Simulation summary

low-density non-crystalline InGaZnO4 (mass density 4.75 g/cm³), In atom (bonded to 5 O at 2.00 to 2.25 Å), undefected host, quenched structure no. 5 | r2SCAN (remark: such values missed their lab check, which had only other elements; a learned potential made the glass; the sign means little, as η is near 1) | ¹¹⁵In C_Q: -211 MHz | quadrupole asymmetry parameter η: 0.96